First-principles data

1. HfMo2Si2C5 (space group P3m1): PET-OMAD-S (machine-learned potential) mean atomic volume 12.4 Å³/atom
2. Au<sub>3</sub>BiTe<sub>4</sub> (space group I4/mmm): RPA@r²SCAN enthalpy of formation 0.05 eV atom⁻¹
3. CaTaNO2 (space group #99): HISS+SOC (remark: doubtful) directionally averaged hole effective mass (harmonic mean) 0.632 m₀
4. C<sub>2</sub>Cl<sub>4</sub>N<sub>3</sub>P (space group Cmcm): r²SCAN+D4 mean atomic volume 19.4 Å³/atom
5. BaMgAg<sub>2</sub>Nb<sub>2</sub>O<sub>8</sub> (space group P-3), constrained to the BaMgAg<sub>2</sub>As<sub>2</sub>O<sub>8</sub> lattice: hybrid DFT (HSE06) computed band gap 4.10 eV
6. NbZr<sub>2</sub>Te<sub>3</sub>SSe<sub>2</sub> (space group Cm): r²SCAN+D3(BJ) enthalpy of formation -1.13 eV atom⁻¹
7. SnMoSe4 (space group P2/m): rev-vdW-DF2 D(E) averaged from about 0.2 eV below to about 0.2 eV above E<sub>F</sub> 0.572 states/eV per atom
8. SrPdP<sub>2</sub>O<sub>6</sub> (space group R3): MACE-MPA-0 (machine-learned potential) (remark: doubtful: it relaxed to a cell whose proportions differ from the given one's by over 8%) enthalpy of formation -2.04 eV atom⁻¹